Computed values

Q: What does revPBE give for ordered Ga0.25Al0.75As (space group No. 38) (remark: doubtful: it includes the strain energy of another functional's geometry)?
A: The formation enthalpy is -0.4 eV/atom.